Mg2CdZnS4 (space group P4/mmm)
functional: RPBE
remark: doubtful
density of states within about 0.2 eV of the Fermi energy: 0.041 states/eV per atom